First-principles data

When triclinic In2AlGa3N6 (space group P1, no. 1) is calculated with r2SCAN, the hole mass (harmonic mean over directions) is 0.405 m_e.

When trigonal CsCdBiBr6 (space group P312, no. 149) is calculated with r2SCAN+D3(BJ) (remark: doubtful), the hole mass (harmonic mean over directions) is 8.108 m_e.

We ran r2SCAN on monoclinic Sc2InYN4 (space group P2/m, no. 10) and found that its hole mass (harmonic mean over directions) is 0.445 m_e.

When monoclinic Sr2SnPbO6 (space group Cm, no. 8) is calculated with r2SCAN+rVV10 (remark: doubtful), the hole mass (harmonic mean over directions) is 1.748 m_e.